Computed values

Calculations on the gas-phase dissociative electron attachment e⁻ + Si(CH2SiMe3)F3 → Si(CH2SiMe3)F2⁻ + F with CCSD(T)//ωB97X-D3(BJ) (remark: not checked against measurements) yield a thermochemical threshold energy at 0 K of 5.34 eV. With CCSD(T)//ωB97X-D3(BJ), we obtain for the gas-phase ion-pair formation e⁻ + MoO2(NEtMe) → MoO2⁻ + NEtMe⁺ (rearranged) + e⁻ (remark: not checked against measurements; some of this molecule's thresholds have a large triples correction) a thermochemical threshold energy at 0 K of 7.21 eV. Calculations on the gas-phase dissociative electron attachment e⁻ + MoMe6 → MoMe5⁻ + CH3 with CCSD(T)//ωB97X-D3(BJ) (remark: not checked against measurements) yield a thermochemical threshold energy at 0 K of -0.10 eV. With ωB97M-V//ωB97X-D3(BJ), we obtain for the gas-phase dissociative ionization e⁻ + TaF4(SMe) → TaF4 + SMe⁺ (rearranged) + 2 e⁻ (remark: not checked against measurements) a thermochemical threshold energy at 0 K of 11.07 eV. Calculations on the gas-phase ion-pair formation e⁻ + Ga(OH)(Me-amd)2 → Ga(OH)(Me-amd)⁺ + Me-amd⁻ + e⁻ (Me-amd: N,N'-dimethylacetamidinato) with PBE0-D3(BJ)//ωB97X-D3(BJ) (remark: not checked against measurements) yield a thermochemical threshold energy at 0 K of 7.75 eV. Calculations on gas-phase electron-impact dissociation of the THF adduct SbCl₃(THF) into the ion pair SbCl₂(THF)⁺/Cl⁻ (thf: tetrahydrofuran) with CCSD(T)//ωB97X-D3(BJ) (remark: not checked against measurements) yield a thermochemical threshold energy at 0 K of 6.26 eV. Calculations on the gas-phase dissociative electron attachment e⁻ + ScCl3(PMe3) → ScCl3⁻ + PMe3 with PBE0-D3(BJ)//ωB97X-D3(BJ) (remark: not checked against measurements) yield a thermochemical threshold energy at 0 K of -0.20 eV. Calculations on the gas-phase dissociative ionization e⁻ + MnCp(CO)(CNMe) → Mn(CO)(CNMe)⁺ + Cp + 2 e⁻ (CNMe: methyl isocyanide) with ωB97M-V//ωB97X-D3(BJ) (remark: not checked against measurements; a ground state's spin is unsure) yield a thermochemical threshold energy at 0 K of 8.77 eV. Calculations on the gas-phase dissociative electron attachment e⁻ + VEt3(OH) → VEt2(OH) + C2H5⁻ with B2GP-PLYP-D3(BJ)//ωB97X-D3(BJ) (remark: not checked against measurements) yield a thermochemical threshold energy at 0 K of 2.48 eV. Calculations on the gas-phase dissociative electron attachment e⁻ + PMe2(OSiMe3) → PMe(OSiMe3) + CH3⁻ with CCSD(T)//ωB97X-D3(BJ) (remark: not checked against measurements) yield a thermochemical threshold energy at 0 K of 3.02 eV. Calculations on the gas-phase ion-pair formation e⁻ + GaMe3(py) → GaMe2(py)⁺ + CH3⁻ + e⁻ (py: pyridine) with ωB97M-V//ωB97X-D3(BJ) (remark: not checked against measurements) yield a thermochemical threshold energy at 0 K of 7.76 eV. Calculations on the gas-phase dissociative electron attachment e⁻ + Cr(CO)5(CNMe) → Cr(CO)5⁻ + CNMe (CNMe: methyl isocyanide) with ωB97M-V//ωB97X-D3(BJ) (remark: not checked against measurements) yield a thermochemical threshold energy at 0 K of -0.08 eV. With ωB97M-V//ωB97X-D3(BJ), we obtain for the gas-phase ion-pair formation e⁻ + TiF(NMe2) → TiF⁻ + NMe2⁺ (rearranged) + e⁻ (remark: not checked against measurements) a thermochemical threshold energy at 0 K of 8.24 eV. With CCSD(T)//ωB97X-D3(BJ), we obtain for the gas-phase ion-pair formation e⁻ + VH(vinyl)3 → V(vinyl)3⁺ (rearranged) + H⁻ + e⁻ (remark: not checked against measurements; some of this molecule's thresholds have a large triples correction) a thermochemical threshold energy at 0 K of 7.72 eV. With ωB97M-V//ωB97X-D3(BJ), we obtain for the gas-phase ion-pair formation e⁻ + VH(vinyl)3 → VH(vinyl)2⁺ (rearranged) + C2H3⁻ + e⁻ (remark: not checked against measurements; unsure, as CCSD(T) disagrees) a thermochemical threshold energy at 0 K of 7.01 eV. Calculations on the gas-phase dissociative electron attachment e⁻ + GeH(NMe2)2 → GeH(NMe2) + NMe2⁻ with CCSD(T)//ωB97X-D3(BJ) (remark: not checked against measurements) yield a thermochemical threshold energy at 0 K of 0.77 eV.